Simulation summary

- LaSi₃ (space group Cmcm, #63): r²SCAN mass density 4.31 g cm⁻³
- TiFeGa (space group P-62m): r²SCAN mass density 6.81 g cm⁻³
- Cs₂NaC₂O₆ (space group R3̄m, #166): r²SCAN mass density 3.76 g cm⁻³
- Al₃PdFe₂ (space group P4/mmm, #123): r²SCAN mass density 6.43 g cm⁻³
- ordered AuGa₀.₅Al₀.₅Se₂ (space group I4̄, #82): r²SCAN+rVV10 mass density 6.97 g cm⁻³
- PbMo6S8 (space group R-3): r²SCAN mass density 5.99 g cm⁻³; vs expt.: density = 6.18 g/cm³ (Chevrel)
- In₃RuSc₁₂ (space group P4/mmm, #123): r²SCAN mass density 4.57 g cm⁻³
- Ti₄MnTe₈ (space group C2/m, #12): r²SCAN+rVV10 mass density 6.21 g cm⁻³